DFT results

r²SCAN+rVV10 gives Ga2SiHSe2 (space group P-3m1, no. 164) a density of 4.11 g/cm³, an energy above competing phases of 21 meV/atom and a cohesive energy of 3.53 eV/atom.

DFT (r2SCAN) predicts that La3O4Br (space group R-3m, no. 166) has a density of 5.91 g/cm³, an energy above competing phases of 22 meV/atom and a cohesive energy of 6.59 eV/atom.

DFT (r2SCAN) predicts that SnWO4 (space group C2/c) has a density of 6.82 g/cm³, an energy above competing phases of 75 meV/atom and a cohesive energy of 5.71 eV/atom.

r²SCAN+rVV10 gives Na2LiAgTe2 (space group Ibam, no. 72) a density of 4.26 g/cm³ and a cohesive energy of 2.84 eV/atom.

r²SCAN+rVV10 predicts that rock salt RbBr has a density of 3.42 g/cm³, an energy above competing phases of -312 meV/atom and a cohesive energy of 3.14 eV/atom. In experiments on it, the density is 3.35 g/cm³ (single crystal, 300 K) and the cohesive energy is 584 kJ/mol (heats of formation).

DFT (r2SCAN) predicts that Ca2Ga2O5 (space group Ima2, no. 46) has a density of 4.58 g/cm³, an energy above competing phases of 9 meV/atom and a cohesive energy of 5.30 eV/atom.

r²SCAN+rVV10 gives RbAgTe (space group P4/nmm, no. 129) a density of 5.54 g/cm³, an energy above competing phases of 30 meV/atom and a cohesive energy of 2.88 eV/atom.

r²SCAN+rVV10 gives In3AlSe5S (space group Pm) a density of 5.15 g/cm³.

DFT (r2SCAN) gives KBa2Ta3O10 (space group Amm2, no. 38) a density of 6.92 g/cm³, an energy above competing phases of 28 meV/atom and a cohesive energy of 6.73 eV/atom.

r²SCAN+rVV10 gives Li4Ir2PdPt2 (space group R-3m, no. 166) a density of 12.39 g/cm³, an energy above competing phases of 85 meV/atom, a cohesive energy of 4.59 eV/atom and a states at Fermi level of 0.55 per eV per atom.

vdW-DF-cx predicts that paralaurionite (Pb(OH)Cl) has a density of 6.24 g/cm³ and an energy above competing phases of -20 meV/atom. As measured, it has a density of 6.05 g/cm³ (paralaurionite, single crystal, 288 K, specific gravity).

DFT (r2SCAN) predicts that BaHg2As2 (space group I4/mmm, no. 139) has a density of 8.66 g/cm³, an energy above competing phases of 123 meV/atom, a cohesive energy of 2.21 eV/atom and a states at Fermi level of 0.22 per eV per atom.